DFT results

an N vacancy near the interface of Si3N4 on the polar faces of GaN, 1.2 Å into the amorphous Si3N4 from interface 1, the Ga face, (0001), of GaN against Si3N4, at a site bonded to 1 Ga + 2 Si by DFT-r2SCAN (remark: one site in one model; the glass itself may hold the carrier; the same calculation in HSE06 missed its lab check) → trap energy ET − EV for the +1/0 transition, with respect to the GaN valence band 2.13 eV, trap energy ET − EV for the 0/-1 transition, with respect to the GaN valence band 2.31 eV
Ga dangling bond (backed by three N) with added OH near the interface of SiO2 on the polar faces of GaN, distance from interface 1 0.7 Å, within GaN, (0001) Ga-face in contact with SiO2 by DFT-HSE06 (remark: one site in one model; a metastable level; a lower structure may be missing; the passivant also bonds to other atoms; the defect moves or rebonds away from this site; this method missed its lab check) → trap energy ET − EV for the +1/0 transition, with respect to the GaN valence band 1.75 eV
an N vacancy near the interface of Al2O3 on GaN(0001), 1.5 Å into the GaN from interface 1, the Ga face, (0001), of GaN against Al2O3 by TASK (remark: one site in one model; the defect moves or rebonds away from this site; includes a wider rearrangement of the stack; the same calculation in HSE06 missed its lab check) → trap energy ET − EV for the +3/+1 transition, with respect to the GaN valence band 0.99 eV, trap energy ET − EV for the +1/-1 transition, with respect to the GaN valence band 2.84 eV
N vacancy near the heterointerface of Al0.25Ga0.75N grown pseudomorphically on GaN(0001), 3.6 Å into the GaN from interface 2 (N-face (000-1) GaN against Al0.25Ga0.75N), site bonded to 4 Ga by DFT-HSE06 (remark: one site in one model; this method missed its lab check) → trap energy ET − EV for the +3/+1 transition, with respect to the GaN valence band 0.47 eV, EC − Et (+3/+1, GaN) 2.74 eV, trap energy ET − EV for the +3/+1 transition, with respect to the Al0.25Ga0.75N valence band 0.65 eV, EC − Et (+3/+1, Al0.25Ga0.75N) 3.06 eV, trap energy ET − EV for the +1/0 transition, with respect to the GaN valence band 3.08 eV, EC − Et (+1/0, GaN) 0.13 eV
interstitial hydrogen close to the interface between pseudomorphic Al0.5Ga0.5N and GaN(0001), in GaN, 5.3 Å from the Ga-face GaN(0001)/Al0.5Ga0.5N interface (no. 1), bonded to 1 N for q = +1 and 3 Ga for q = -1 by TASK (remark: one site in one model; one charge is only metastable; the same calculation in HSE06 missed its lab check) → trap energy ET − EV for the +1/0 transition, with respect to the GaN valence band 3.47 eV
N dangling bond (backed by three Ga) near the interface of HfO2 on GaN(0001), distance from interface 2 1.3 Å, within GaN, (000-1) N-face in contact with HfO2 by HISS (remark: one site in one model; a metastable level in HSE06; the defect moves or rebonds away from this site; the same calculation in HSE06 failed its lab check on Si and SiC) → trap energy ET − EV for the +1/0 transition, with respect to the GaN valence band 1.72 eV
an N dangling bond (backed by three Ga) with S in place of the N near the interface of Al2SiO5 on GaN(0001), 1.2 Å into the GaN from interface 2, the N face, (000-1), of GaN against Al2SiO5 by TASK (remark: one site in one model; one charge is only metastable; the same calculation in HSE06 missed its lab check) → trap energy ET − EV for the +2/+1 transition, with respect to the GaN valence band -1.14 eV